DFT results

the scandium gold telluride ScAuTe₂ [R-3m, No. 166] was studied in BLYP, where its energy of formation equals -0.78 eV/atom.
the gold carbide Au₃C [R-3m, No. 166] was studied in MS-B86bl, where its energy of formation equals 0.84 eV/atom.
Within WC, LiZrIrGe [F-43m] is found to have an energy of formation of -0.78 eV/atom.
Within PET-OMAD-S (machine-learned potential), the niobium vanadium ruthenium carbide NbVRuC [P-6m2, No. 187] is found to have an energy of formation of -0.37 eV/atom.
Within DFT-r2SCAN, ordered CdGeP₁.₅Sb₀.₅ [C2, No. 5] is found to have an energy of formation of -0.10 eV/atom.
TaSn₃S₄Se₄ [P3m1, No. 156] was studied in r2SCAN+D3(BJ), where its energy of formation equals -0.39 eV/atom.
BiSF [P63mc] was studied in DFT-PBEsol, where its energy of formation equals -1.25 eV/atom.
Within PBEsol+D3(BJ), Ga₂AlPAs₂ [Imm2, No. 44] (remark: doubtful: it includes the strain energy of another functional's geometry) is found to have an energy of formation of -0.33 eV/atom.